DFT results

AuZn<sub>2</sub>Ga(110) slab in P4/mmm, tetragonal, 12.3 Å slab / HSE06 / D(E) averaged from about 0.2 eV below to about 0.2 eV above E<sub>F</sub> 0.216 states/eV per atom